First-principles data

According to one-shot HSE06 on r2SCAN+rVV10 orbitals and geometries, a free-standing (101) film of 6 cation layers cut from tetragonal (P42/nmc) ZrO2 (indexed on a 3.6 × 3.6 × 5.2 Å cell, bare, doped with 1 Ce for Zr per 45 Å² cell, dopants in the middle layers) (remark: not checked against measurements; the k-mesh can miss a band edge) has an ionisation energy (mean of both faces) of 7.88 eV, an EA (average of both surfaces) of 3.24 eV and a calculated Eg (counting any surface states) of 4.65 eV.

According to one-shot HSE06 on r2SCAN+rVV10 orbitals and geometries, a (110) slab in vacuum with 8 cation layers cleaved from bulk α-PbO₂-type GeO₂ (space group Pbcn) (indices defined for lattice constants 4.3, 5.3, 4.8 Å, nothing adsorbed) (remark: not checked against measurements; the k-mesh can miss a band edge) has an ionisation energy (mean of both faces) of 8.87 eV, an EA (average of both surfaces) of 5.22 eV and a calculated Eg (counting any surface states) of 3.64 eV.

According to one-shot HSE06 on r2SCAN+rVV10 orbitals and geometries, a freestanding (001)-oriented monoclinic Hf₀.₅Zr₀.₅O₂ (P21/c) thin film with a thickness of 6 cation layers (Hf and Zr in alternate planes, 2×1 cell, bare, doped with 2 N for O and 1 O vacancy per 53 Å² cell, dopants in the middle layers) (remark: not checked against measurements; the doped film is only metastable; the k-mesh can miss a band edge) has an IP (face with the higher vacuum level prior to doping) of 8.15 eV, a vacuum level minus VBM at the face whose vacuum level was lower before doping of 7.36 eV, an electron affinity at the face with the higher vacuum level before doping of 3.97 eV, a χ at the face whose vacuum level was lower before doping of 3.18 eV and a calculated Eg (counting any surface states) of 4.18 eV.

At the one-shot HSE06 on r2SCAN+rVV10 orbitals and geometries level, a vacuum-separated HfO₂ (001) slab containing 6 cation planes and constructed from the non-centrosymmetric orthorhombic structure (space group Pca2_1) (polar axis c, each side gains 3 H₂O for every 26 Å² cell, face names follow the film's polarization when cut) (remark: not checked against measurements; the film left that phase as it relaxed, and what it became depends on the search; some molecules are loosely bound and turn easily; sensitive to the arrangement of H; the k-mesh can miss a band edge) shows an IE of the P⁻ face of 5.65 eV, an electron affinity of the positive polar surface of 1.62 eV, a χ (P⁻ surface) of 0.74 eV and a calculated Eg (counting any surface states) of 4.91 eV.

According to r2SCAN+rVV10, a vacuum-separated HfO₂ (111) slab containing 6 cation planes and constructed from the non-centrosymmetric orthorhombic structure (space group Pca2_1) (polar c axis, 1×2 cell, 2 OH⁻ on the P+ face and 2 H⁺ on the P− face, 2 Al_Hf + 1 V_O per 90 Å² cell, Al in the outermost cation layer of the P− face) (remark: not checked against measurements; includes a lasting rearrangement of the host; sensitive to the arrangement of H; the k-mesh can miss a band edge) has an ionization energy at the positive polar face of 6.51 eV, an IE of the P⁻ face of 6.23 eV, an electron affinity of the positive polar surface of 2.08 eV, a χ (P⁻ surface) of 1.81 eV and a calculated Eg (counting any surface states) of 4.43 eV.

According to one-shot HSE06 on r2SCAN+rVV10 orbitals and geometries, a freestanding anatase (I41/amd) TiO₂ (100) slab with 8 cation layers ((2×1) surface cell of 72 Å², 4 NH₃ adsorbed per side) (remark: not checked against measurements; sensitive to the arrangement of H; the k-mesh can miss a band edge) has an ionisation energy (mean of both faces) of 5.57 eV.

According to HSE06 on r2SCAN+rVV10 geometries, a free-standing (100) film of 6 cation layers cut from cubic (fluorite, Fm-3m) CeO2 (with 1 × (3 O replaced by 2 N) on each face per 29 Å² cell) (remark: not checked against measurements; the k-mesh can miss a band edge) has an ionisation energy (mean of both faces) of 5.25 eV, an EA (average of both surfaces) of 2.62 eV and a calculated Eg (counting any surface states) of 2.63 eV.

According to one-shot HSE06 on r2SCAN+rVV10 orbitals and geometries, a vacuum-separated ZrO₂ (101) slab containing 8 cation planes and constructed from the non-centrosymmetric orthorhombic structure (space group Pca2_1) (P ∥ c, 3 NH₃(ads) per face, 37 Å² cell) (remark: this method missed its lab check; it may have no barrier to the lower form; sensitive to the arrangement of H; only metastable; the k-mesh can miss a band edge) has an ionisation potential from the bulk valence band maximum at the negatively polarised face of 6.13 eV.